First-principles data

formula & case & method & remark & intrinsic-atomic-orbital (IAO) charge of Ga (ground state) [e] \\
\hline
epitaxial Al$_{0.25}$Ga$_{0.75}$N constrained to the in-plane lattice of its GaN(0001) substrate & Ga atom (bonded to 4 N at 1.89 to 2.32 Å and 1 H at 1.94 Å; bonded to the added H; 6.0 Å into the Al0.25Ga0.75N from the interface at the Ga face (0001) of GaN) at interstitial H (charge +1; 4.9 Å into the Al0.25Ga0.75N from the interface at the N face (000-1) of GaN) in a stack & DFT-HSE06 & one small model of the interface; the alloy is an ordered stand-in & 0.85 \\
non-crystalline Al$_2$O$_3$ layer over a non-crystalline InGa$_3$Zn$_2$O$_8$ underlayer & Ga atom (bonded to 1 H at 1.65 Å and 3 O at 1.79 to 1.89 Å; bonded to the added H; 0.6 Å into the amorphous InGa3Zn2O8 from the interface) at an O vacancy with added 2 H (charge +2; 0.9 Å into the amorphous InGa3Zn2O8 from the interface) in a stack & DFT-HSE06 & one small model of the interface; includes a wider rearrangement of the stack & 0.96 \\
amorphous SiO2 on β-Ga2O3(-201) & Ga atom (bonded to 6 O at 1.94 to 2.10 Å; 7.0 Å into the β-Ga2O3 from the interface) in a stack & DFT-HSE06 & one small model of the interface & 1.12 \\
Al$_2$O$_3$ on (110) In$_{0.5}$Ga$_{0.5}$As & Ga atom (bonded to 3 As at 2.43 to 2.46 Å; 0.0 Å from the defect's centre; 1.3 Å into the In0.5Ga0.5As from the interface) at a Ga dangling bond (backed by three As) (charge +1; 1.3 Å into the In0.5Ga0.5As from the interface) in a stack & DFT-HSE06 & one small model of the interface; the alloy is an ordered stand-in & 0.24 \\
non-crystalline HfO$_2$ layer over a non-crystalline InGaZn$_4$O$_7$ underlayer & Ga atom (bonded to 4 O at 1.79 to 1.94 Å; 5.2 Å into the amorphous InGaZn4O7 from the interface) in a stack & DFT-HSE06 & one small model of the interface & 1.02 \\
SiO$_2$ on polar-face GaN & Ga atom (bonded to 3 N at 1.97 to 2.12 Å and 1 Ga at 2.63 Å; 1.8 Å from the defect's centre; 6.2 Å into the GaN from the interface at the Ga face (0001) of GaN) at an N vacancy (charge -1; 5.9 Å into the GaN from the interface at the N face (000-1) of GaN) in a stack & DFT-HSE06 & one small model of the interface & 0.55 \\
epitaxial Al$_{0.5}$Ga$_{0.5}$N constrained to the in-plane lattice of its GaN(0001) substrate & Ga atom (bonded to 4 N at 1.95 to 1.97 Å; 1.0 Å into the Al0.5Ga0.5N from the interface at the N face (000-1) of GaN) in a stack & DFT-HSE06 & one small model of the interface; the alloy is an ordered stand-in & 0.85 \\
non-crystalline Al$_2$O$_3$ layer over a non-crystalline InGaZnO$_4$ underlayer & Ga atom (bonded to 5 O at 1.87 to 2.10 Å; 1.1 Å into the amorphous InGaZnO4 from the interface) in a stack & DFT-HSE06 & one small model of the interface & 1.09 \\